Computed values

- orthorhombic SiTeS (space group I2₁2₁2₁): LMBJ electron effective mass m* 0.55 m_e